Simulation summary

hexagonal Ge2Sb2Te5 (P-3m1) | r2SCAN+rVV10 (remark: may be too low, without LO-TO splitting) | ω_max: 190 1/cm
Ag2SnF7 (C2/c) | r²SCAN | ω_max: 573 1/cm | highest longitudinal-optic mode frequency at the Brillouin zone centre: 571 1/cm | phonon band centre: 242 1/cm | Debye temperature θD from the average phonon frequency: 464 K | max. phononic bandgap width: 25 1/cm | zero-point energy (ZPE): 45.0 meV per atom